First-principles data

Calculations on a complex of a Cl atom occupying an O lattice site and an Y atom occupying a Zr lattice site in monoclinic zirconium(IV) oxide in P2_1/c, #14 (charge -1, spin 1/2, on the O site with 3 Zr at a mean 2.09 Å, about C1 symmetry, nucleus: Zr with 7 O at 2.00 to 2.34 Å, 3.29 Å from the atom with the most spin) with r2SCAN on HSE06 geometries yield an atomic spin population (Voronoi partitioning) of 0.018 electrons.

With r2SCAN+rVV10, we obtain for the band of the bend of CH bonded to two C and Ru (mixed with the C-C stretch of CH bonded to two C and Ru; twist of CH2 bonded to two C; the 2nd highest in wavenumber of 5 such; 4 modes per cell) at the reacting site after the step Ru(EtCp)2 → C14H17Ru* + H* (Ru(EtCp)2 dissociates at a C-H bond of an ethyl's CH3) on adsorbate-free Ir(111) (supercell cross-section 1.0 nm²) (remark: such values missed their lab check in r2SCAN+rVV10; the product may have lower forms) a lower end of the band's harmonic frequency range of 1227 cm⁻¹ and a highest harmonic normal-mode frequency within the band of 1282 cm⁻¹.

Calculations on diffusion of the pair of substitutional Zr and a vacancy on Si sites along the (211) twin boundary in C11b WSi2 with PBEsol (remark: not checked against measurements; may be too low, as the bulk's cell is small) yield a defect formation energy at the boundary minus that of the same defect in bulk WSi2 of -3.10 eV.

With r2SCAN on HSE06 geometries, we obtain for a complex of Ga on the As site and a N atom occupying an As lattice site in zinc-blende gallium monoarsenide (charge -1, spin 1/2, about C1 symmetry, nucleus: Ga with 4 Ga at 2.38 to 2.50 Å, part of the defect and with the most spin) (remark: the isotropic part lacks core polarization; in a test radical the isotropic part was over 25% off the all-electron value) an isotropic hyperfine parameter a(⁶⁹Ga) of -87.4 MHz and a Ga-69 dipolar hyperfine constant A_dip (A∥ = A_iso + 2A_dip) of 78.2 MHz.

With ωB97M-V//ωB97X-D3(BJ), we obtain for the gas-phase dissociative ionization e⁻ + CoCp(NCMe) → CoCp + MeCN⁺ + 2 e⁻ (NCMe: acetonitrile) (remark: not checked against measurements; a ground state's spin is unsure) a reaction threshold energy from thermochemistry at 0 K of 13.22 eV.

Calculations on SiCl4* → SiCl3* + Cl* on Ni-precovered Ni/Si-terminated NiSi(111) (7.8 Ni/nm²) (cell cross-section 1.16 nm^2) with rev-vdW-DF2 (remark: this method missed its lab check on clean surfaces' barriers; DFT didn't follow the whole path; it binds differently on the clean surface) yield a ΔE_TS relative to the clean surface (gas-phase reference for both) of -0.86 eV.

With B3LYP-D4/C-PCM, we obtain for the third transition state in the aqueous cleavage of the Ge-O bond of Ge(OH)F2-OSiH3 (a cluster model of SiGe's oxide) by H2O2 (keeping its O-O bond) (3 further explicit waters, etchant at 1 mol/L, associative path; at this point: Ge-O forms) an internuclear distance of the scissile Ge–O bond to the leaving group of 1.796 Å, an absolute value of the imaginary frequency of 46 cm⁻¹, an incipient Ge–O bond length of 2.840 Å and an angle θ between the incipient bond and the bond to the leaving group (LG) of 75 deg.

With r2SCAN+rVV10, we obtain for the band of the umbrella of CH3 bonded to Si (3 modes per cell) at the reacting site after the step SiMe3(NMe2) → SiMe3* + NMe2* on adsorbate-free Cu(110) (supercell cross-section 1.1 nm²) (remark: not checked against measurements; the product may have lower forms) an IR intensity per cell with the field normal to the surface of 0.3 km/mol.

With PBEsol on rescaled r2SCAN geometries, we obtain for the V_B–N complex in TiB2 (titanium diboride) in P6/mmm, #191 (N coordination: 3 B, incl. E_f(V_B) vs. elemental B, N source: N2 gas) (remark: not checked against measurements) an energy of solution ΔE_sol (ZPE not included) of 2.54 eV and a solution energy with zero-point vibrational energy (ZPVE) evaluated at the r2SCAN level of 2.55 eV.

With r2SCAN, we obtain for single hydrogen atom at an oxygen vacancy site in amorphous In-Hf-Zn oxide, cation ratio In:Hf:Zn = 3:1:2 (charge state 0, H–In bonds 1.90 and 2.16 Å, H–Hf bond 2.32 Å, shortest H–O distance 2.67 Å) (remark: a learned potential made the glass) a Bader charge on H of -0.52 e.

With collision-limit rate theory on ωB97M-V//ωB97X-D3(BJ), we obtain for the gas-phase protolysis IrCl(CO)3 + (CH3)2NNH2 → Ir(CH3N(CH3)NH)(CO)3 + HCl (remark: this method missed its lab check on rates; no saddle was found, and the real rate may be far lower) an upper limit to log10 of the reaction efficiency k/k_coll at 100 °C (high-pressure limit) of -12.3, an upper limit to log10 of the reaction efficiency k/k_coll at 200 °C (high-pressure limit) of -10.1, an upper limit to log10 of the reaction efficiency k/k_coll at 300 °C (high-pressure limit) of -8.7 and an upper limit to log10 of the reaction efficiency k/k_coll at 400 °C (high-pressure limit) of -7.6.

Calculations on an extra Cl atom in amorphous TiSi (mean over cells) with r2SCAN (remark: not checked against measurements; one hop may have a higher saddle; a saddle's energy may be too low, if the glass itself settled; an unconverged hop may be higher; a learned potential made the glass) yield a zero-point vibrational energy correction to the activation energy of permeation, with respect to Cl2 gas of 0.02 eV.

Calculations on SiI2OC(CH3)(CHC(CH3)(O))(ads) → acac(ads) + SiI2(ads) on CoSi2(110) (Co/Si-terminated) (acac: acetylacetonate) with r2SCAN+rVV10//rev-vdW-DF2 (remark: not checked against measurements; an adsorbate has partly split) yield a reaction energy with each species adsorbed separately of 0.17 eV.

Calculations on zinc-blende-type GaN alloyed with Li and Si at cation fractions of 12.5% and 25%, respectively (fully relaxed Ga30Si12Li6N48 supercell, one special quasi-random structure) with r2SCAN+rVV10 (remark: not checked against measurements) yield an energy above the wurtzite phase of 43.4 meV per formula unit.

With r2SCAN, we obtain for diffusion of Y through the fcc Rh lattice (remark: this method missed its lab check) an E_a (diffusion, incl. any defect formation) of 3.13 eV.

Calculations on the aqueous cleavage of the Si-O bond of Si(OH)2-O in the ring Si(OH)2O(SiH2O)3 (a cluster model of SiO2) by water (helped by NH3) (3 further explicit waters, etchant at 1 mol/L, associative path) with PBE0-D3(BJ)/SMD//B3LYP-D4 (remark: this method missed its lab check) yield a free energy of activation ΔG_act (25 °C, max. rise from reactants or any prior minimum) of 63.4 kJ mol⁻¹ and a log10(k_Eyring/s⁻¹) per bond at 25 °C with 1 mol/L etchant of 1.7.

Calculations on wz-Al0.75Sc0.25N:Mg,Zr with 4.17% Mg and 4.17% Zr as percentages of all cation sites (fully relaxed Al32Sc12Zr2Mg2N48 supercell, one special quasi-random structure) with HSE06 on r2SCAN+rVV10 geometries (remark: this method missed its lab check) yield a computed bandgap energy (counting any defect levels) of 4.17 eV.

With r2SCAN, we obtain for interstitial Li at the Si core of the basal 30° Shockley partial in SiC in P63mc (4H polytype, Burgers vector 1/3⟨1-100⟩, line along ⟨11-20⟩, glide plane (0001), core structure: glide set, with its core atoms paired along the line, one defect per 12.3 Å of line) (remark: this method missed its lab check in Si) a dislocation binding energy of the defect with charge +1, positive if attractive of 0.86 eV.

With DD-r2SCAN, we obtain for a complex of a C atom occupying a Si lattice site and a vacant O site in α-quartz silicon(IV) oxide (overall spin moment 1 μB when the defect charge is +1, 0 μB when it is 0, metastable arrangement when it is +1) (remark: one charge is never the lowest (negative U)) a mass-weighted structural difference ΔQ = (Σ m_i ΔR_i²)^½ between charge states +1 and 0 of 11.65 amu^½ Å and a maximum displacement of any atom between the q = +1 and q = 0 geometries of 0.98 Å.

Calculations on gaseous Ga(O2CH)2 (name: bis(formato)gallium) with binary-encounter-Bethe (BEB) theory on G0W0 levels//ωB97X-D3(BJ) (remark: not checked against measurements) yield an electron impact energy at maximum σ_ion of 94 eV.

Calculations on a vacant Y site in bixbyite yttrium sesquioxide (on Y bonded to 6 O at 2.28 Å on average, magnetization 2 μB per cell at charge +1 and 1 μB per cell at charge 0) with DD-r2SCAN (remark: such values missed their lab check) yield a vertical optical emission energy, conduction band to defect, charge +1 before capture of 3.71 eV and a Franck-Condon photoionization energy for electron release from charge 0 of 6.34 eV.

With DD-r2SCAN, we obtain for a Ge atom occupying a Zn lattice site in ZnTe (zinc telluride) in F-43m, #216 (total magnetic moment 0 μB for q = +2 and 1 μB for q = +1) a mass-weighted structural difference ΔQ = (Σ m_i ΔR_i²)^½ between charge states +2 and +1 of 3.30 amu^½ Å and a maximum displacement of any atom between the q = +2 and q = +1 geometries of 0.12 Å.

With HSE06 ΔSCF on r2SCAN+rVV10 geometries, we obtain for a surface O atom (bonded to H and 3 La; donating an H bond to F; 0.2 Å below the adsorbate-free surface's top heavy atom) beside reacted ClF3 (split into ClF2 (on La) and F (on La)) on hydroxylated h-La2O3(0001) with 10.0 OH nm⁻² (adsorbed at an areal density of 0.83/nm²) (remark: its lab check passed, but had no case like this; one of several forms of this termination; the surface is metastable, as it has a lower form; the substrate's O line converged slowly; other products may be lower; a little less sure, as it converged slowly) an O 1s CLS relative to the substrate component of 1.77 eV.

Calculations on a Zn atom (bonded to 4 O; 3.78 Å from the defect) at interstitial H (charge -1; as H on metal; nearest metals Ga at 1.6 Å, Ga at 3.3 Å, Ga at 3.4 Å, Ga at 3.5 Å and Ga at 3.5 Å) in amorphous GaZnO_x (Ga/Zn = 2/1) with HSE06 on r2SCAN geometries (remark: such values missed their lab check; a learned potential made the glass; usually not the lowest form at this charge) yield a ⁶⁷Zn quadrupole coupling constant (C_Q) of 31.4 MHz.